First-principles data

crystal, space group, method, average volume per atom [A^3/atom]
ClIrTe, "P2₁/m, #11", r²SCAN+D4, 24
CuLa₂O₆Tc, "P2₁/c, #14", r²SCAN+rVV10, 12
CrPSSe₂, "Fdd2, #43", GGA-PBE, 22
ORbTe₂Ti₂, "P4/mmm, #123", r²SCAN+rVV10, 24
Ca2NI, P63/mmc, r²SCANh, 23
BrITh, "P6₃/mmc, #194", r²SCAN+rVV10, 33
I₄K₂Te, "P4/mmm, #123", r²SCAN, 46
AcAl₂Au, "Cmcm, #63", r²SCAN, 24